diamond cubic silicon (space group #227), fluorine interstitial next to gold at a substitutional site (F_i–Au_Si), charge +1, spin 1/2, about Cs symmetry, nucleus: Si with 4 Si at 2.34 to 2.36 Å, 5.79 Å from the atom with the most spin by PBEsol on HSE06 geometries -> net spin on the atom (in its Voronoi cell) 0.018 electrons